{"formula": "Tl6MoO12", "sg": "R-3, rhombohedral", "xc": "DFT (r2SCAN)", "remark": "without LO-TO splitting", "highest optical phonon frequency at Γ [cm^-1]": 761}
{"formula": "AsSe2", "sg": "C2/m, monoclinic", "xc": "HSE06+D3(BJ)", "remark": "without LO-TO splitting", "highest optical phonon frequency at Γ [cm^-1]": 291}